Simulation summary

Q: What does r2SCAN+rVV10 with HSE06 band edges give for Fm-3m Ni(111) on P-3m1 La2O3(0001) (remark: this method failed a lab check: a barrier's change between two metals on one substrate)?
A: The E_c − E_F at the interface is 1.52 eV and the E_F − E_v at the interface is 3.75 eV.

Task: estimate the r2SCAN+rVV10 with HSE06 band edges result for P-3m1 ZrTe2(0001) on Fm-3m MgO(100) (remark: this method failed a lab check: a barrier's change between two metals on one substrate).
Answer: E_c − E_F at the interface 5.28 eV and E_F − E_v at the interface 1.42 eV

Q: What does r2SCAN+rVV10 with HSE06 band edges give for single-layer WS2 contacted by ZrN(100) (remark: this method failed a lab check: a barrier's change between two contacts, against spectra)?
A: The E_c − E_F at the interface is 0.214 eV and the E_F − E_v at the interface is 1.85 eV.

Q: What does r2SCAN with HSE06 band edges give for the interface between Mo2C and ZnSe(001) (remark: this method failed a lab check: a barrier's change between two contacts on one III–V crystal; this method failed a lab check: a barrier's change between two nitrides or other such compounds on Si or Ge)?
A: The E_c − E_F at the interface is 1.42 eV and the E_F − E_v at the interface is 0.869 eV.

Task: estimate the r2SCAN+rVV10 with HSE06 band edges result for the PtSb(10-10)/MgO2H2(0001) contact (remark: this method failed a lab check: a barrier's change between two metals on one substrate).
Answer: E_c − E_F at the interface 4.95 eV and E_F − E_v at the interface 1.59 eV

Task: estimate the r2SCAN+rVV10 with HSE06 band edges result for W(110) on ZnWO4(010) (wolframite structure).
Answer: E_c − E_F at the interface 0.326 eV

Q: What does r2SCAN+rVV10 with HSE06 band edges give for the PtCoO2(0001)/MgO2H2(0001) contact, fit 2 (remark: this method failed a lab check: a barrier's change between two metals on one substrate)?
A: The E_c − E_F at the interface is 5.57 eV and the E_F − E_v at the interface is 0.972 eV.

Task: estimate the r2SCAN+rVV10 with HSE06 band edges result for the Ti2AlC(0001)/cubic BN(111)B contact, fit 3 (remark: this method failed a lab check: a barrier's change between two metals on one substrate).
Answer: E_c − E_F at the interface 2.08 eV and E_F − E_v at the interface 3.72 eV

Q: What does r2SCAN+rVV10 with HSE06 band edges give for single-layer MoSSe (S side down) contacted by Ti(0001) (remark: the sheet didn't stay whole; this method failed a lab check: a barrier's change between two contacts, against spectra)?
A: The E_c − E_F at the interface is 0.757 eV and the E_F − E_v at the interface is 1.19 eV.

Q: What does r2SCAN+rVV10 with HSE06 band edges give for R-3m PtCoO2(01-12) on P63mc GaN(0001)A (remark: this method failed a lab check: a barrier's change between two metals on one substrate)?
A: The E_c − E_F at the interface is 1.64 eV and the E_F − E_v at the interface is 1.56 eV.

Task: estimate the r2SCAN+rVV10 with HSE06 band edges result for the Ti(0001)/BaF2(111) contact (remark: this method failed a lab check: a barrier's change between two metals on one substrate).
Answer: E_c − E_F at the interface 1.46 eV and E_F − E_v at the interface 7.37 eV

Q: What does r2SCAN+rVV10 with HSE06 band edges give for Pm-3m YB6(110) on Fm-3m CaS(100) (remark: this method failed a lab check: a barrier's change between two metals on one substrate)?
A: The E_c − E_F at the interface is 0.836 eV and the E_F − E_v at the interface is 2.56 eV.

Q: What does r2SCAN+rVV10 with HSE06 band edges give for Fm-3m Ir2P(110) on F-43m ZnS(110) (remark: this method failed a lab check: a barrier's change between two metals on one substrate)?
A: The E_c − E_F at the interface is 1.72 eV and the E_F − E_v at the interface is 1.68 eV.

Q: What does r2SCAN+rVV10 with HSE06 band edges give for Cmcm Hf3AlN(001) on Fd-3m C(111) (remark: this method failed a lab check: a barrier's change between two metals on one substrate)?
A: The E_c − E_F at the interface is 4.07 eV and the E_F − E_v at the interface is 1.23 eV.

Task: estimate the r2SCAN+rVV10 with HSE06 band edges result for the YGe(010)/cubic C(111) contact (remark: this method failed a lab check: a barrier's change between two metals on one substrate).
Answer: E_c − E_F at the interface 4.26 eV and E_F − E_v at the interface 1.04 eV

Task: estimate the r2SCAN+rVV10 with HSE06 band edges result for the PrMg2(100)/SrSe(100) contact (remark: this method failed a lab check: a barrier's change between two metals on one substrate; 4f levels left out).
Answer: E_c − E_F at the interface 0.341 eV and E_F − E_v at the interface 2.60 eV